Computed values

## CaLi4Sb2 [R-3m]
SevenNet-0 (machine-learned potential) results
remark: without LO-TO splitting
highest-frequency Γ mode without LO–TO splitting: 345 cm-1

## PdAuAg2Bi6 [P2]
MACE-MPA-0 (machine-learned potential) results
formation energy from the elements: -0.01 eV atom⁻¹

## Mo₃V [Fm3̄m], at 5 GPa
WC results
mean density of states in a window of roughly ±0.2 eV centred on E_F: 0.535 states/eV per atom
mean Fermi velocity ⟨v_F⟩: 6.471 10⁵ m/s

## ZnMgCaSi₂ [I4̄m2], keeping the CaAgZnSi₂ lattice
HISS results
calculated band gap E_g: 0.00 eV